| crystal | space group | case | expt. | method | remark | result |
|---|---|---|---|---|---|---|
| HfCo3Al2 | P4/mmm | - | - | PBEsol+SOC | - | density of states within about 0.2 eV of the Fermi energy 0.536 states/eV per atom |
| tetragonal AlLi2Ca3 | P4/mmm | - | - | SCAN | - | density of states within about 0.2 eV of the Fermi energy 0.688 states/eV per atom |
| cubic perovskite ZrCaO3 | - | - | - | HISS | - | calculated direct band gap 6.274 eV |
| tetragonal Al2Ru3W | P4/mmm | -2% (100) biaxial strain | - | HSE06 | - | volume 13.4 A^3/atom |
| trigonal Sn3GeS2Se6 | P3m1 | - | - | r²SCANh | - | calculated direct band gap 1.150 eV |
| cubic TaFeF6 | Fm-3m | - | - | LDA | - | density of states within about 0.2 eV of the Fermi energy 0.582 states/eV per atom; spin polarization ratio near the Fermi energy -99.98 %; largest local spin magnetic moment μ_spin 3.335 μ_B |
| hexagonal SnTi2 | P6_3/mmc | +3% (0001) biaxial strain | - | HSE12 | - | strain energy per atom 31.33 meV per atom; mean biaxial stress (tension positive) 8.861 GPa |
| trigonal TiHf2S6 | P-3m1 | - | - | rev-vdW-DF2 | - | calculated direct band gap 0.552 eV |
| monoclinic Pb2YSbO6 | C2/m | shear strain of +3% between the [001] and [010] directions | - | r²SCAN | - | strain energy per atom 2.701 meV per atom; shearing stress (τ) 2.020 GPa |
| Ta2CoRu5 | I4/mmm | at 3 GPa | - | PBEsol | - | density of states within about 0.2 eV of the Fermi energy 1.076 states/eV per atom |
| tetragonal Mg2NaCsAs2 | P4mm | - | - | r²SCAN | - | m_e* 0.18 mₑ |
| trigonal Ga2In4As3Sb3 | P3m1 | -0.5% axial strain in the [1-100] direction | - | PET-OMat-S (machine-learned potential) | without LO-TO splitting | highest-frequency Γ mode without LO–TO splitting 227 cm^-1 |
| cubic SnPd2Y | Fm-3m | at a pressure of 10 GPa | - | HSEsol | - | density of states within about 0.2 eV of the Fermi energy 0.390 states/eV per atom; mean Fermi velocity ⟨v_F⟩ 6.176 10⁵ m/s |
| monoclinic Pb2Rb2STe2 | C2/m | - | - | PBEsol | - | incompressibility 16 GPa |
| cubic GaRhRuSc | F-43m | - | - | TPSS | - | volume 14.8 A^3/atom |
| CaO | - | -2% (110) biaxial strain | unstrained CaO (NaCl structure, Fm-3m): smallest direct gap = 6.88 eV (2 K, at X) | BLYP+D3 | - | calculated direct band gap 4.003 eV |
| cubic Ir4YSr | F-43m | constrained to the CaYIr4 lattice | - | PBEsol | doubtful | intrinsic resistivity at 300 K 126.2 uOhm cm |
| Ga5N2As3 | R3m | on the lattice of Ga5N2P3 | - | r²SCAN | - | average nearest-neighbour interatomic distance 2.124 Å; average As-site bond length (4 nearest neighbors) 2.310 Å |
| orthorhombic AuAg3La | Imm2 | - | - | mBEEF | - | volume 21.7 A^3/atom |
| tetragonal KrH2 | P4_2/mnm | - | - | rVV10 | - | lowest optical phonon frequency at Γ (imaginary shown as negative) -27.23 cm^-1 |
| rhombohedral AlZnNiLa | R3m | - | - | OFR2 | - | volume 19.6 A^3/atom |
| ScV2N | Cmmm | - | - | r²SCAN | - | density of states within about 0.2 eV of the Fermi energy 0.834 states/eV per atom; mean Fermi velocity ⟨v_F⟩ 2.585 10⁵ m/s; isotropically averaged Drude plasma energy 3.855 eV; orientationally averaged ρλ figure of merit 11.60 10⁻¹⁶ Ω m² |
| monoclinic NaSe | C2/m | - | - | PET-OMAD-S (machine-learned potential) | - | volume 24.0 A^3/atom |
| trigonal SiGe4C | P3m1 | - | - | HSE06 | without LO-TO splitting | highest-frequency Γ mode without LO–TO splitting 660 cm^-1 |